DFT results

According to GGA-PBEsol, the Pd_Mn defect (8-fold site) in Mn₂CoFe₂ [I4mm, no. 107] (1-in-10 replacement) has an electronic density of states near the Fermi level (within about 0.4 eV) of 1.197 states/eV per atom, a near-EF spin polarization of 29.05 %, a total magnetic moment per cell of 42.95 Bohr magnetons and a highest spin magnetic moment among all atomic sites of 2.411 Bohr magnetons. At the PET-MAD-S 1.6+D3(BJ) (machine-learned potential) level, NbAg₃S₄ [P4̄3m, no. 215] shows a formation energy per atom of -0.56 eV atom⁻¹. At the GGA-PBEsol level, an atomically thin sheet of 1T-PtSSe (4 layers thick) (remark: doubtful) shows an electronic density of states near the Fermi level (within about 0.2 eV) of 0.171 states/eV per atom. At the TPSS level, In3NP2 [Pm] (remark: doubtful: it includes the strain energy of another functional's geometry) shows a formation energy per atom of 0.00 eV atom⁻¹. According to SCAN, the (010) surface of IrPtSi2 [P21/m] (7.1 Å film) has an electronic density of states near the Fermi level (within about 0.2 eV) of 0.407 states/eV per atom. According to GGA-PBEsol, the Pb_Ge defect in Ni₂ThGe₂ [I4/mmm, no. 139] (1 in every 10, with +0.75% equibiaxial strain parallel to (001) in the ordered crystal's frame) has an electronic density of states near the Fermi level (within about 0.4 eV) of 0.602 states/eV per atom. According to GGA-PBE, the HfSr₂O₄ (010) surface [Pbam, no. 55] (10.3 Å thick) has a mean NN distance of 2.191 angstrom, a film thickness t from the outermost nuclear positions of 8.810 angstrom and a smallest interatomic separation of 2.052 angstrom. At the PBEsol+D3 level, an atomically thin sheet of Janus SnSSe (4 layers thick) (remark: doubtful) shows an E_vac − E_CBM of 5.05 eV. According to WC, a sheet of BiSbSeTe2 has an E_vac − E_VBM of 5.24 eV. At the LAK level, Al₆P₃As₂Sb [C2, no. 5] shows a calculated minimum direct energy gap of 1.855 eV. According to GGA-PBEsol, the V_Al× defect in a sheet of Al₂BN₃ (24-atom supercell) has an E_vac − E_CBM of 5.10 eV. According to DFT-LDA, a sheet of ZrSSe [P3m1] (3 layers) (remark: doubtful) has an E_vac − E_VBM of 5.99 eV. At the r²SCAN level, Zr substituting for Hf in HfMoN2 [P-6m2] (25% Zr) shows an electronic density of states near the Fermi level (within about 0.4 eV) of 0.256 states/eV per atom. According to MACE-MPA-0 (machine-learned potential), ordered In₀.₇₅Ga₀.₂₅P [P4̄3m, no. 215] has a Voigt–Reuss–Hill shear modulus of 31.33 GPa, a Young's modulus (Voigt–Reuss–Hill average) of 81.85 GPa, a max. Γ phonon freq. (computed cell) of 320.2 1/cm, a ΔE_mix vs. F4̄3m InP and F4̄3m GaP of 13.46 meV atom⁻¹, a Hill-averaged Poisson ratio of 0.306 and an empirically estimated Vickers hardness of 4.731 GPa. At the SCAN level, the V_K× defect in Pb₂K [Fd3̄m, no. 227] (24-atom supercell) shows an electronic density of states near the Fermi level (within about 0.4 eV) of 0.409 states/eV per atom. At the GGA-PBEsol level, the V_N× defect (next to 3 Nb and 3 Ti) in MoNbTi₂N₄ [P3m1, no. 156] (32-atom supercell) shows an electronic density of states near the Fermi level (within about 0.4 eV) of 0.520 states/eV per atom, a near-EF spin polarization of 1.33 % and a highest spin magnetic moment among all atomic sites of 0.389 Bohr magnetons. According to PBE+D3(BJ), an atomically thin sheet of ScBiSe₂Te [R3m, no. 160] (layer number N = 1) has a calculated band gap of 0.76 eV. According to GGA-PBEsol, Sn₂SiGeO₈ [C2, no. 5] (remark: doubtful) has a harmonic mean of the directional hole effective masses of 6.064 m0. At the MACE-MPA-0 (machine-learned potential) level, the Al₄Ba (100) surface [I4/mmm, no. 139] (6.8 Å thick) shows a surface energy per unit area of 0.73 J/m2. At the RPBE level, the V_Zr× defect (site 1 of 2) in Ti₂Zr₃HfN₆ [P3̄m1, no. 164] (48-atom supercell) shows an electronic density of states near the Fermi level (within about 0.4 eV) of 0.327 states/eV per atom. At the GGA-PBE level, the Si_Ti× defect (8-fold site) in hexagonal pentatitanium trisilicide (Si-rich case, periodic cell with 32 atoms) (remark: doubtful: it includes the strain energy of another functional's geometry) shows a defect formation energy of 0.25 eV. At the GGA-PBEsol level, L12 GaFe₃ shows a calculated band gap of 0.00 eV. According to PBEsol+D3(BJ), the (0001) surface of α-Al2O3 [R-3c] (8.8 Å film) has an E_vac − E_VBM of 6.66 eV. According to GGA-PBE, the Al₂GaP₂As (112̄0) surface [P3m1, no. 156] (5.9 Å thick) (remark: doubtful: it includes the strain energy of another functional's geometry) has a surface energy per unit area of 0.86 J/m2. At the r²SCAN level, an atomically thin sheet of ordered BiBr₀.₅Cl₂.₅ (remark: doubtful) shows an E_vac − E_CBM of 4.25 eV. At the PBEsol+D3(BJ) level, the LaRbF₄ (112̄0) surface [R3̄m, no. 166] (4.2 Å thick) shows a surface energy per unit area of 0.58 J/m2. At the PBE+D3(BJ) level, beta-PbO [Pbcm] shows a formation energy per atom of -1.13 eV atom⁻¹. When it is measured, the formation enthalpy is -215.33 kJ/mol (β, yellow, orthorhombic, 298.15 K). At the PET-OMat-S (machine-learned potential) level, the FeCo (010) surface [Cmmm, no. 65] (4.0 Å thick) shows a surface energy per unit area of 2.28 J/m2. At the GGA-PBEsol level, the NbNiO₄ (001) surface [P2/c, no. 13] (7.5 Å thick) shows a calculated band gap of 0.35 eV. According to GGA-PBE, SnHf₆SiO₁₆ [C2/m, no. 12] has a mean interatomic distance between silicon and its 6 nearest neighbouring atoms of 1.892 angstrom and a mean interatomic distance between tin and its 6 nearest neighbouring atoms of 2.064 angstrom. At the GGA-PBE level, the ordered Hf₀.₅Ti₀.₅O₂ (100) surface [I4̄m2, no. 119] (5.8 Å thick) shows an E_vac − E_VBM of 6.56 eV. At the PET-MAD-S 1.6 (machine-learned potential) level, In6SbAs2P3 [P31m] shows a V/N of 28.0 Å3/atom.